## Mo-doped SnO2 (P42/mnm, 2.08% of Sn sites substituted, 5.7×10²⁰ cm⁻³), periodic array of neutral dopants, at the undoped r2SCAN lattice, site symmetry mmm
r2SCAN results
remark: not checked against measurements
⟨dNN⟩ around Mo: 2.030 angstrom
d_min(Mo–NN): 2.005 angstrom
longest bond distance from Mo to its first coordination shell: 2.043 angstrom
off-centre displacement of molybdenum: 0.00 angstrom
net magnetisation per impurity atom: 1.92 μ_B
mean bond distance between the atom to be replaced and its first neighbours in the perfect host crystal: 2.064 angstrom